First-principles data

formula; space group; method; remark; result
Li3BS3; R3c; r2SCAN; -; formation energy -1.2 eV/atom
Yb₂VO₄; P4₂/ncm; HSE06; -; density 8.88 g/cm³
Sr₃SiH₂; Pnma; r2SCAN; -; "density 3.24 g/cm³; energy above competing phases 46 meV/atom; cohesive energy 2.97 eV/atom"
vacancy-ordered double perovskite Cs₂TeI₆; -; PBE; -; volume 49 Å³/atom
RbLu₂ScO₅; R3m; G0W0@r2SCAN; -; calculated excess of the least direct gap over the band gap by G0W0, before the exciton 0.11 eV
Mn₃C₄Sb; C2/m; r2SCAN+rVV10; -; "largest atomic moment 3.66 μB; magnetisation 0.30 T; size of the spin polarisation at Fermi level 93 %; lead of parallel spins over the best other order -160 meV per magnetic atom"
Cs₂KP; F4̄3m; r2SCAN+rVV10; -; volume 36 Å³/atom
Na₄Ag₃Cl₇; R3̄m; a fit to the RPA's screening (on r2SCAN's bands); -; inverse range of the screening 1.29 Å⁻¹
CsAuHg; Cmcm; HSE06; -; calculated least direct gap 1.19 eV
BaB₂Se₆; Cmce; HSEsol; -; net magnetic moment 0.0 μB/atom
LiCu₂NiS₄; I4̄2m; r2SCAN; -; volume 18 Å³/atom
MnNb₂O₇; C2/c; r2SCAN+U; the magnetic order is undecided; net magnetic moment 0.3 μB/atom